Simulation summary

1. Ba2OSe (P4/nmm): an optimally tuned hybrid with spin-orbit coupling calculated band gap 3.8 eV
2. TlSO3F (P21/m): DFT-HSE06 calculated minimum direct band gap 6.20 eV
3. SrRe2Ge2 (I4/mmm): DFT-r2SCAN maximum atomic magnetic moment μ_max 0.21 μB, saturation magnetic polarisation Js 0.07 T, abs(P(EF)) 14 %, energy advantage of parallel spin alignment over the best alternative arrangement 1 meV per magnetic atom
4. tetragonal NaLiO6 (No. 122): DFT-r2SCAN E_f -0.6 eV/atom